Compound & Symmetry & Case & Functional & Remark & Result \\
\hline
Ta$_2$ZrBa$_3$O$_9$ & P4/mmm, No. 123 & neutral interstitial zirconium, 30-atom cell, from the pure elements & PBEsol & - & defect formation energy 6.6 eV \\
BaAu2GaSi & Cmme & Ni substituting for Au (4-fold site), 1 in 12 & BEEF-vdW & - & mean density of states in a window of roughly ±0.4 eV centred on E$_F$ 0.529 states/eV per atom \\
AlB2-type TiB2 & P6/mmm & (10-11) surface, 8.1 Å film & LDA & doubtful: it includes the strain energy of another functional's geometry & E$_{surf}$ 3.7 J m⁻² \\
SnCdCl$_6$ & R-3, No. 148 & - & revTPSS & - & calculated smallest valence-to-conduction band gap at the same k-point 2.305 eV \\
MnNbAs(10-10) & P-62m, No. 189 & 11.1 Å film & PBEsol+DMFT & not the ground state & long-time d-shell moment in the paramagnet (maximum over sites) 3.091 μB; max. d-shell μ$_{inst}$ 3.337 μB \\
LuY$_2$La$_3$O$_9$ & P3m1, No. 156 & - & r2SCAN & - & E$_{form}$ -3.5 eV per atom \\
Y5InTe4 & - & (001) film, about 9 Å thick (on the ordered crystal's own axes), with Ga for the outermost In & PBEsol & - & average distance from each atom to its closest neighbor 2.945 angstrom; thickness between the outermost atoms 6.416 angstrom; minimum distance d$_{min}$ from a substitution site to any atom in the rest of the slab 2.856 angstrom \\
Sc$_4$Si$_3$ & I-43d, No. 220 & neutral silicon monovacancy, 28-atom cell, Si-rich & PBEsol & - & defect formation energy 2.6 eV \\